Simulation summary

* InGa3Sb4 (I-42m): DFT (LDA) Debye temperature ΘD from the average sound velocity 244.8 K
* SrMg2Pd (R3m): DFT-PBEsol Debye temperature ΘD from the average sound velocity 215.0 K
* AuNiSb (F-43m): DFT-PBEsol Debye temperature ΘD from the average sound velocity 179.9 K
* LiBeAs (P6_3mc): DFT-PBEsol Debye temperature ΘD from the average sound velocity 561.6 K
* Pb2GeSi7 (Imm2): DFT-PBEsol Debye temperature ΘD from the average sound velocity 325.2 K
* Li2Hg2TeSe (C2/m): DFT-PBEsol Debye temperature ΘD from the average sound velocity 132.6 K
* TiVMoPt (F-43m): DFT-PBEsol Debye temperature ΘD from the average sound velocity 392.8 K
* Ge2ZnS2Te (P3m1): DFT-r2SCAN (remark: doubtful: it relaxed to a cell whose proportions differ from the given one's by over 8%) Debye temperature ΘD from the average sound velocity 169.8 K